DFT results

compound & space group & system & functional & remark & result \\
\hline
bare TiN(100) & - & ordered monolayer of the carboxylic acid C8H8O2 (R-COOH → RCOO* + ½ H2, R = benzyl), 4.48 molecules per nm², 2 per cell & r²SCAN+rVV10 on rev-vdW-DF2 geometries & this kind of calculation missed its lab check; such changes were mostly too negative & coating-induced work function change 0.40 eV \\
aqueous equilibrium [Zn(C10H12N2O8)]²⁻ + H2O ⇌ [Zn(C10H12N2O8)(OH)]³⁻ + H⁺ & - & ligand, in any protonation state: ethylenediaminetetraacetate & PBE0-D3(BJ)/SMD//B3LYP-D4 with no outer waters and a literature proton hydration energy & the same calculation in ωB97M-V/SMD missed its lab check; the method's mean absolute error on like measurements is 4.1 log units & acid dissociation exponent at 25 °C 21.6 \\
In-Ga-Zn oxide (amorphous, 1:4:1 metal atomic ratio) & - & Ga atom (bonded to 5 O; 3.74 Å from the defect) at interstitial H (charge -1; as H on metal; nearest metals Zn at 1.8 Å, In at 1.9 Å, Ga at 2.9 Å, Zn at 2.9 Å and In at 3.1 Å) & LAK on r²SCAN geometries & such values missed their lab check; a learned potential made the glass; usually not the lowest form at this charge & quadrupole interaction constant C_Q of the ⁷¹Ga nucleus -12.0 MHz \\
zircon-type HfSiO$_{4}$ & - & F substitutional on O paired with a Si antisite on the Hf site, charge +2, spin 1/2, about C1 symmetry, nucleus: Si with 4 O at 1.57 to 1.67 Å, 1.67 Å from the atom with the most spin & DD-PBE0 on HSE06 geometries & the isotropic part lacks core polarization & isotropic hyperfine constant a(²⁹Si) 28.6 MHz; anisotropic ²⁹Si hyperfine constant b (A∥ = a + 2b) -0.77 MHz \\
HCOOH* to HCO* + OH* conversion on an acac-precovered Rh(111) surface (1.9 acac per nm²) & - & 1.57 nm² cell, acac: acetylacetonate & r²SCAN+rVV10//rev-vdW-DF2 & not checked against measurements; the slab's lower magnetic state isn't used & reaction energy for separately adsorbed reactants and products -0.20 eV \\
cubic ZnSe & - & In substitutional on Zn, q = +1, n$_{def}$ = 1 × 10²⁰ cm⁻³, no scattering by free carriers & PBEsol (partly with r²SCAN force constants) + T-matrix and Boltzmann transport & the same calculation in r2SCAN missed its lab check on dopants that give free carriers; the defect's scattering is probably a little low & k$_{L}$ (T = 200 K) 24.4 W m⁻¹ K⁻¹; k$_{L}$ (T = 400 K) 11.7 W m⁻¹ K⁻¹; k$_{L}$ (T = 600 K) 7.30 W m⁻¹ K⁻¹ \\
a-In-Ga-O (cation ratio In:Ga = 2:1) & - & O atom (bonded to 3 In; 3.03 Å from the defect) at an O vacancy holding one H (charge +1; as H on metal; the missing O was bonded to 4 In; nearest metals In at 2.0 Å, In at 2.2 Å, In at 2.3 Å, In at 2.6 Å and In at 3.6 Å) & r²SCAN & not checked against measurements; a learned potential made the glass; without the cell's charged background, about 0.2 eV higher per unit of positive charge; with the core hole its sign may differ & O 1s binding energy shift in the initial-state approximation, relative to the O mean in the pristine film -0.59 eV; initial-state O 1s core-level binding energy shift relative to the same atom in the defect-free structure 0.22 eV \\
alpha-quartz SiO$_{2}$ & - & oxygen divacancy, total spin moment of 0 μB in the 0 charge state and 1 μB in the -1 charge state, with a metastable structure in the 0 charge state & DD-r²SCAN & such values missed their lab check & PL band width W(0 K) for hole capture by the -1 state 0.60 eV \\
AlN(10-10), with one NH2 on each top Al and one H on each top N & - & C atom (in C2H5Zn; bonded to 2 H, C and Zn) of the adsorbed product of the step N-H* + ZnEt2 → N-ZnEt* + C2H6, coverage 1.08 per nm² & PBEsol ΔSCF on r²SCAN+rVV10 geometries & its lab check passed, but had no case like this; the product may have lower forms & C 1s core-level binding energy (CLBE, from the surface's pre-adsorption vacuum level, aligned to one measured peak) 288.12 eV \\
Si(111), with one CH3 on each top Si atom & - & surface C atom (bonded to 3 H, and to F of the adsorbate; 2.6 Å above the adsorbate-free surface's top heavy atom) beside reacted F2 (split into CH3F (with CH3 from the slab, with no bond to the surface) and F (on Si)), coverage 0.87 per nm² & PBEsol ΔSCF on r²SCAN+rVV10 geometries & other products may be lower & C 1s core-level binding energy (CLBE, from the surface's pre-adsorption vacuum level, aligned to one measured peak) 291.81 eV \\
CH$_{3}$CH$_{2}$OH on CH$_{2}$CHCH$_{2}$-precovered Ir(111) (2.9 CH$_{2}$CHCH$_{2}$/nm²) & - & 1.03 nm² surface supercell & rev-vdW-DF2 & this method missed its lab check on clean surfaces; it binds differently on the clean surface & change in adsorption energy relative to the clean surface (positive = weaker binding) 0.21 eV \\
Mg substituting for Co at the coincidence interface of Si-terminated CoSi2(111) with two sheets of graphene & - & one solute atom per 1.10 nm², matched at 3:7 surface cells, rotated by 10.9°, graphene strained by 0.1% and 0.1% & RPBE+D4 & the same calculation in r2SCAN missed its lab check; an idealized interface, with no sites tried inside the graphene; its dispersion energy is unsure; its electronic state is unsure & effect of solute on work of separation, per solute atom, Rice-Wang (positive = cohesion-enhancing, negative = embrittling), CoSi$_{2}$-side fracture surface carrying the solute 0.07 eV \\
Bi3SbTe6 & R-3m & interstitial H, an ordered alloy & HSE & a lower state may be missing; this method missed its lab check & maximum stable charge state 1 e; lower limit of the stable charge states -1 e \\
wurtzite ZnO & P6$_{3}$mc & Cu substitutional on Zn paired with a Mg substitutional on Zn, charge 0, spin 1/2, about C1 symmetry, nucleus: Zn with 4 O at 1.96 to 1.99 Å, 3.17 Å from the atom with the most spin & DD-PBE0 on HSE06 geometries & - & C$_{Q}$(⁶⁷Zn) 4.98 MHz; Voronoi atomic spin population ρ 0.001 electrons \\
bixbyite Y$_{2}$O$_{3}$ & - & Al substitutional on Y paired with H at an interstitial site, charge +2, spin 1/2, on the Y site with 6 O at a mean 2.28 Å, about C1 symmetry, nucleus: O with 1 Al at 1.82 Å and 3 Y at 2.38 to 2.60 Å, 2.93 Å from the atom with the most spin & r²SCAN on HSE06 geometries & in a test radical the isotropic part was over 25% off the all-electron value & ¹⁷O A$_{iso}$ -7.46 MHz; ¹⁷O dipolar hyperfine coupling T (A∥ = a$_{iso}$ + 2T) -8.57 MHz \\
SiH$_{3}$SiH$_{2}$ on Si-precovered Ru(10$\bar{1}$5) (5.9 Si/nm²) & - & 1.35 nm² surface supercell & optB88-vdW//rev-vdW-DF2 & the same calculation in rev-vdW-DF2 missed its lab check on clean surfaces; an adsorbate has partly split; an adsorbed state may be short-lived; the clean surface was searched harder than the layer & change in adsorption energy relative to the clean surface (positive = weaker binding) 0.36 eV \\
the aqueous cleavage of the B-N bond of B(NH2)2-NHB(NH2)2 (a cluster model of boron nitride) by HF with H3O⁺ & - & 3 further explicit waters, etchant at 1 mol/L, its parts already together, associative path & ωB97M-V/SMD//B3LYP-D4 & this method missed its lab check; probably overstates the barrier, as another protonated group would leave first & Gibbs free energy barrier at 25 °C (largest rise from the reactants or any preceding minimum) 75.2 kJ/mol; log10 of the reaction rate per bond in 1/s from the Eyring equation at 25 °C with the preassociated etchant complex at 1 M -0.4 \\
amorphous In-Zn oxide (In:Zn = 1:1) & - & Zn atom (bonded to 3 O; to 4 O without the defect; 2.40 Å from the defect) at an O vacancy holding one H (charge +1; as H on metal; the missing O was bonded to 1 In and 2 Zn; nearest metals Zn at 1.8 Å, In at 2.1 Å, Zn at 2.4 Å, Zn at 3.4 Å and Zn at 3.5 Å) & LAK on r²SCAN geometries & such values missed their lab check; a learned potential made the glass; the structure isn't a minimum in HSE06 & electric quadrupole interaction constant C_Q(⁶⁷Zn) 48.2 MHz \\
diffusion of the Ir self-interstitial along the Σ3 (112)[1-10] symmetric tilt grain boundary in CsCl-type IrAl & - & - & RPBE & not checked against measurements & E$_{seg}$ relative to the same defect in bulk IrAl (negative = bound) -2.08 eV \\
the reaction SiH2Br2* → SiH2Br* + Br* on Si-terminated ZrSi2(021) (axes c < a < b) & - & - & harmonic transition-state theory on r²SCAN+rVV10//rev-vdW-DF2 & the same calculation in rev-vdW-DF2 missed its lab check on barriers; the saddle is mainly another motion than the bond's breaking & log10(k$_{f}$/s⁻¹) at 200 °C 10.5; log10(k$_{f}$/s⁻¹) at 300 °C 10.9; log10(k$_{f}$/s⁻¹) at 400 °C 11.2; log10 k$_{b}$ (s⁻¹ per site, unit coverages) at 300 °C -5.1; log10 of the reactive uptake coefficient per gas-surface collision at T = 300 °C -1.6 \\
[Zr(C$_{6}$H$_{5}$O)(OH)(H$_{2}$O)$_{6}$]²⁺(aq) & - & dodecahedral, singlet, ligand bound by 1 phenolic O; ligand, in any protonation state: phenolate & ωB97M-V/SMD//B3LYP-D4 with 12 explicit outer waters & - & intrinsic atomic orbital charge summed over the explicit outer waters 0.58 e \\
tetragonal (P4mm) KNbO$_{3}$(001) sandwiched between short-circuited V(001) electrodes & - & 17 cation planes thick, ending in KO, bcc V strained to fit the film, started as one domain, polarity named as it started & r²SCAN+rVV10 & not checked against measurements; the electrode is strained by up to 5.8%; the film split into two opposed domains, so its polarization and field are only means; sensitive to the k-mesh; carriers spilled into the film in r2SCAN+rVV10, so barriers and fields reflect a pinned band edge, not the interface; rough, as the potential in the film isn't linear & E$_{z}$ in the film (+z along the out-of-plane polarization) 0.0 MV/cm \\
Ga vacancy holding 2 added H near the Al$_{2}$O$_{3}$-on-GaN(0001) interface & - & d = 0.8 Å into GaN, interface 1: Ga-polar GaN(0001)/Al$_{2}$O$_{3}$ & HSE & one site in one model; this method missed its lab check & a$_{iso}$ (14N, atom with the most spin, q = +2) 23.8 MHz \\
wurtzite GaN & - & P substitutional on N paired with a P substitutional on N, charge +1, spin 1/2, about Cs symmetry, nucleus: Ga with 3 N at 1.92 Å and 1 P at 2.29 Å, 2.29 Å from the atom with the most spin, mean of 2 alike & PBEsol on HSE06 geometries & this charge is never the stable one & C$_{Q}$(⁶⁹Ga) 22.8 MHz; Voronoi atomic spin population ρ 0.050 electrons \\